Calculated properties

Q: What does GW (G0W0 from r2SCAN) give for Cs2MgHgF6 (Fm-3m) (start: r²SCAN)?
A: The calculated band gap is 6.79 eV.